Calculated properties

LaYCuZn (F-43m, cubic) by DFT (r2SCAN) => n(La 5d) per atom summed over filled states 2.8, DOS-weighted average of E − EF over occupied La 5d states -1.85 eV, n(La 4f) per atom summed over filled states 0.2, DOS-weighted average of E − EF over occupied La 4f states -1.19 eV, n(Y 4d) per atom summed over filled states 2.1, DOS-weighted average of E − EF over occupied Y 4d states -1.75 eV